First-principles data

triclinic Na14Cu7Ti5Sn2O28 [P-1] | r2SCAN+U | lowest optical phonon frequency ω_opt(Γ): 59 cm⁻¹